WC run on Nb in Im-3m, (110) surface, 9.4 Å film finished: density of electronic states g(E) within roughly 0.2 eV on either side of the Fermi level = 1.344 states/eV per atom
DFT-LDA run on IrPtGeSi in P21/m, (010) facet, 7.2 Å slab finished: density of electronic states g(E) within roughly 0.2 eV on either side of the Fermi level = 0.464 states/eV per atom
r2SCAN meta-GGA run on NaCl-type lutetium monobismuthide, (001) facet, 9.2 Å slab finished: density of electronic states g(E) within roughly 0.2 eV on either side of the Fermi level = 0.095 states/eV per atom
DFT-LDA run on MoAl12 in Im-3, (001) facet, 7.5 Å slab finished: density of electronic states g(E) within roughly 0.2 eV on either side of the Fermi level = 0.388 states/eV per atom
r2SCAN meta-GGA run on TiGeSi in P21/c, (010) facet, 7.3 Å slab finished: density of electronic states g(E) within roughly 0.2 eV on either side of the Fermi level = 0.709 states/eV per atom
DFT (PBE) run on TaSiC2 in P3m1, (11-20) facet, 4.8 Å slab finished: density of electronic states g(E) within roughly 0.2 eV on either side of the Fermi level = 0.313 states/eV per atom
DFT (PBEsol) run on CeB6 in Pm-3m (remark: doubtful) finished: density of electronic states g(E) within roughly 0.2 eV on either side of the Fermi level = 0.728 states/eV per atom, spin polarization P close to the Fermi level = 58.46 %
DFT (PBEsol) run on TiSi (titanium monosilicide) in Cmmm, (010) facet, 16.5 Å slab finished: density of electronic states g(E) within roughly 0.2 eV on either side of the Fermi level = 0.641 states/eV per atom
DFT (PBE) run on Ta2WMoSi8 in Cmm2, (010) surface, 8.0 Å film finished: density of electronic states g(E) within roughly 0.2 eV on either side of the Fermi level = 0.494 states/eV per atom
DFT (PBE) run on PdTe2 in P-3m1, (10-10) surface, 14.2 Å film finished: density of electronic states g(E) within roughly 0.2 eV on either side of the Fermi level = 0.384 states/eV per atom
rev-vdW-DF2 run on MoPt2-type VNi2, (100) facet, 5.0 Å slab finished: density of electronic states g(E) within roughly 0.2 eV on either side of the Fermi level = 1.498 states/eV per atom
DFT (PBEsol) run on MnP-type palladium monosilicide, (010) facet, 5.2 Å slab finished: density of electronic states g(E) within roughly 0.2 eV on either side of the Fermi level = 0.384 states/eV per atom